Task: estimate the hybrid DFT (HSE06) result for a neutral C vacancy (site 2 of 2) in Hf6C3N2O in P-1 (36-atom cell, from the pure elements) (remark: doubtful: it includes the strain energy of another functional's geometry).
Answer: defect formation enthalpy ΔHf 2.80 eV

Task: estimate the OFR2 result for a neutral Cu vacancy in LaPtCu4 in F-43m (24-atom cell, from the pure elements) (remark: doubtful: it includes the strain energy of another functional's geometry).
Answer: defect formation enthalpy ΔHf 0.62 eV

Task: estimate the DFT-PBEsol result for a neutral Ta vacancy (site 1 of 3) in Ta3MoAs3P in Cm (24-atom cell, from the pure elements).
Answer: defect formation enthalpy ΔHf 2.49 eV

Q: What does DFT (r2SCAN) give for neutral antisite Rh on the Mo sublattice (Rh_Mo) in Rh₂MoW in Pmm2, #25 (32 atoms per supercell, pure elements as reference)?
A: The defect formation enthalpy ΔHf is -0.39 eV.

Task: estimate the DFT-PBEsol result for a neutral vacancy on the Mg sublattice (V_Mg) in BiPd₅Mg in P4/mmm, #123 (28 atoms per supercell, pure elements as reference).
Answer: defect formation enthalpy ΔHf 3.72 eV

Task: estimate the PET-OMAD-S (machine-learned potential) result for a neutral Sn interstitial in PdSnTe4 in P2/m (24-atom cell, from the pure elements).
Answer: defect formation enthalpy ΔHf 1.00 eV

Task: estimate the DFT (r2SCAN) result for a neutral vacancy on the O sublattice (V_O) (4-fold site) in Bi₂AgPtO₆ in R3, #146 (30 atoms per supercell, pure elements as reference).
Answer: defect formation enthalpy ΔHf 1.56 eV

Task: estimate the r2SCAN+D3(BJ) result for neutral antisite Ag on the In sublattice (Ag_In) in InCuAgPd₂ in R3m, #160 (35 atoms per supercell, pure elements as reference) (remark: doubtful: it includes the strain energy of another functional's geometry).
Answer: defect formation enthalpy ΔHf -0.18 eV

Q: What does DFT (r2SCAN) give for neutral antisite Au on the Rb sublattice (Au_Rb) in Au₂K₃RbP₂ in Pm, #6 (32 atoms per supercell, pure elements as reference)?
A: The defect formation enthalpy ΔHf is 0.59 eV.

Q: What does DFT (r2SCAN) give for a neutral vacancy on the Se sublattice (V_Se) (next to 2 Ga) in AlGa₃In₄Se₈ in P-42m, #111 (32 atoms per supercell, pure elements as reference)?
A: The defect formation enthalpy ΔHf is 2.22 eV.

Q: What does hybrid DFT (HSE06) give for a neutral vacancy on the La sublattice (V_La) (site 4 of 5) in InY₃La₁₂ in P4/mmm, #123 (32 atoms per supercell, pure elements as reference) (remark: doubtful: it includes the strain energy of another functional's geometry)?
A: The defect formation enthalpy ΔHf is 1.62 eV.

Q: What does DFT (r2SCAN) give for the neutral Cu interstitial (Cuᵢ) in AlBaGeF in P4/nmm, #129 (32 atoms per supercell, pure elements as reference)?
A: The defect formation enthalpy ΔHf is 1.76 eV.

Q: What does DFT (r2SCAN) give for neutral antisite Mn on the Se sublattice (Mn_Se) in NiMnSe₂O₈ in P-3m1, #164 (36 atoms per supercell, pure elements as reference) (remark: not the ground state)?
A: The defect formation enthalpy ΔHf is -2.40 eV.

Task: estimate the DFT-PBEsol result for a neutral native As interstitial (Asᵢ) in Ag₂CaSrAs₂ in P-3m1, #164 (24 atoms per supercell, pure elements as reference).
Answer: defect formation enthalpy ΔHf 1.61 eV

Q: What does rVV10 give for a neutral native S interstitial (Sᵢ) in Mo₅S₆Se₄ in Cm, #8 (30 atoms per supercell, pure elements as reference)?
A: The defect formation enthalpy ΔHf is 3.07 eV.

Task: estimate the PET-OMAD-S (machine-learned potential) result for a neutral vacancy on the Sc sublattice (V_Sc) in SnScMg₂ in P4/mmm, #123 (32 atoms per supercell, pure elements as reference).
Answer: defect formation enthalpy ΔHf 1.64 eV

Task: estimate the MS0 result for a neutral Ti-on-Zr antisite in ZrTiCSe in P63mc (32-atom cell, from the pure elements) (remark: doubtful: it includes the strain energy of another functional's geometry).
Answer: defect formation enthalpy ΔHf 0.48 eV

Q: What does SevenNet-0 (machine-learned potential) give for neutral antisite Ag on the Sn sublattice (Ag_Sn) in SnIn₂Ag₅ in Pmmm, #47 (32 atoms per supercell, pure elements as reference)?
A: The defect formation enthalpy ΔHf is -0.30 eV.

Task: estimate the r2SCAN+D3(BJ)-ATM result for a neutral I vacancy (2-fold site) in Zn3PBrI2 in Pm (28-atom cell, from the pure elements).
Answer: defect formation enthalpy ΔHf 3.36 eV

Task: estimate the DFT (r2SCAN) result for a neutral vacancy on the Ge sublattice (V_Ge) (site 3 of 7) in Sn₃Ge₇ in Imm2, #44 (30-atom cell, Sn-rich growth conditions).
Answer: defect formation enthalpy ΔHf 2.66 eV

Q: What does r2SCAN+D3(BJ)-ATM+SOC give for a neutral vacancy on the Nb sublattice (V_Nb) in NbSi₇C₈ in P-4m2, #115 (64 atoms per supercell, pure elements as reference)?
A: The defect formation enthalpy ΔHf is 2.47 eV.

Task: estimate the SevenNet-l3i5 (machine-learned potential) result for a neutral Sc-on-Fe antisite in Sc2Mn3Fe in P63/mmc (36-atom cell, from the pure elements).
Answer: defect formation enthalpy ΔHf 1.25 eV

Task: estimate the SevenNet-l3i5 (machine-learned potential) result for a neutral vacancy on the Zn sublattice (V_Zn) (site 2 of 2) in Zn₃Rb₂O₄ in C2/c, #15 (36 atoms per supercell, pure elements as reference).
Answer: defect formation enthalpy ΔHf 4.08 eV

Q: What does vdW-DF3-opt1 give for a neutral Au interstitial in SrAuF4 in I4/mcm (24-atom cell, from the pure elements) (remark: doubtful: it includes the strain energy of another functional's geometry)?
A: The defect formation enthalpy ΔHf is 1.52 eV.

Q: What does hybrid DFT (HSE06) give for a neutral vacancy on the Ra sublattice (V_Ra) in ThRaN₂ in P6₃/mmc, #194 (32 atoms per supercell, pure elements as reference) (remark: doubtful: it includes the strain energy of another functional's geometry)?
A: The defect formation enthalpy ΔHf is 3.77 eV.

Task: estimate the DFT (r2SCAN) result for a neutral S vacancy (site 1 of 3) in Ba2VS4 in P21/m (28-atom cell, from the pure elements).
Answer: defect formation enthalpy ΔHf 3.24 eV

Q: What does MS1 give for neutral antisite Na on the Rb sublattice (Na_Rb) in NaRb₂AsF₆ in Fm-3m, #225 (40 atoms per supercell, pure elements as reference) (remark: doubtful: it includes the strain energy of another functional's geometry)?
A: The defect formation enthalpy ΔHf is 0.69 eV.

Task: estimate the DFT-PBEsol result for a neutral vacancy on the O sublattice (V_O) in SnB₂TiO₆ in R-3, #148 (40 atoms per supercell, pure elements as reference).
Answer: defect formation enthalpy ΔHf 5.69 eV

Q: What does r2SCAN+rVV10 give for a neutral vacancy on the Pd sublattice (V_Pd) in PdMnO₄ in P2₁/c, #14 (36 atoms per supercell, pure elements as reference) (remark: doubtful: it includes the strain energy of another functional's geometry)?
A: The defect formation enthalpy ΔHf is 5.73 eV.

Q: What does DFT-PBEsol give for a neutral Te vacancy (site 2 of 2) in La6Ge2AsTe3 in P-1 (36-atom cell, from the pure elements)?
A: The defect formation enthalpy ΔHf is 4.01 eV.

Task: estimate the DFT (r2SCAN) result for a neutral native Pt interstitial (Ptᵢ) in Pt₃Ba₂ in C2/c, #15 (30-atom cell, Ba-rich growth conditions).
Answer: defect formation enthalpy ΔHf 2.80 eV

Task: estimate the hybrid DFT (HSE06) result for neutral antisite Si on the Ge sublattice (Si_Ge) (site 2 of 8) in SnGe₄Si in Pm, #6 (24 atoms per supercell, pure elements as reference) (remark: doubtful: it includes the strain energy of another functional's geometry).
Answer: defect formation enthalpy ΔHf 0.05 eV